## OH-terminated amorphous SiO$_{2}$ (4.1 OH nm⁻²), reaction O-H* + InMe3 → O-InMe2* + CH4 (InMe3 = trimethylindium) at a full inhibitor layer of (dimethylamino)trimethylsilane (bound by SiMe3(NMe2) + H* → SiC3H9* + C2H7N; 2.8 per nm²), less one molecule per cell,, slab cell with a surface area of 1.45 nm²
r2SCAN+rVV10 results
remark: not checked against measurements; one patch of a glass that a learned potential made; the slab has a lower form
TS energy relative to separated reactants: -0.06 eV
activation barrier relative to the adsorbed state: 0.66 eV
change in transition-state energy on inhibition, inhibited minus uninhibited, most favourable site on each surface: 0.56 eV
adsorbed-product state energy with respect to the isolated reactants: -1.77 eV
energy of the separated products relative to the separated reactants: -1.57 eV

## bare Cu(111), reaction Ru(EtCp)2 → Ru(EtCp)* + EtCp* (Ru(EtCp)2 = bis(ethylcyclopentadienyl)ruthenium) at a full inhibitor layer of benzenethiol (bound by PhSH → C6H5S* + ½ H2; 5.4 per nm²), 1.48 nm² cell
rev-vdW-DF2//r2SCAN+rVV10 results
remark: not checked against measurements; a surface atom is drawn up, over an unknown barrier; from a constrained structure, not a true saddle
TS energy relative to separated reactants: 3.29 eV
activation barrier relative to the adsorbed state: 3.86 eV
change in transition-state energy on inhibition, inhibited minus uninhibited, most favourable site on each surface: 3.19 eV

## W (110), bare, reaction HfCp(NMe2)3 → Hf(C5H5)(NMe2)2* + NMe2* (HfCp(NMe2)3 = (cyclopentadienyl)tris(dimethylamido)hafnium) at a full inhibitor layer of pyrrole (bound by pyrrole → C4H4N* + ½ H2; 4.7 per nm²), less one molecule per cell,, slab cell with a surface area of 1.48 nm²
optB88-vdW//r2SCAN+rVV10 results
remark: not checked against measurements; from a constrained structure, not a true saddle; the inhibitors move aside, over an unknown barrier
TS energy relative to separated reactants: 1.29 eV
activation barrier relative to the adsorbed state: 2.61 eV
change in transition-state energy on inhibition, inhibited minus uninhibited, most favourable site on each surface: 3.52 eV

## bare TiN(100), reaction Ru(EtCp)(dmpd) → Ru(EtCp)* + dmpd* (Ru(EtCp)(dmpd) = (2,4-dimethylpentadienyl)(ethylcyclopentadienyl)ruthenium) at a full inhibitor layer of acetic acid (bound by AcOH → C2H3O2* + ½ H2; 5.6 per nm²), less one molecule per cell,, 1.78 nm² cell
optB88-vdW//r2SCAN+rVV10 results
remark: not checked against measurements; from a constrained structure, not a true saddle
TS energy relative to separated reactants: 1.76 eV
activation barrier relative to the adsorbed state: 3.21 eV
change in transition-state energy on inhibition, inhibited minus uninhibited, most favourable site on each surface: 1.77 eV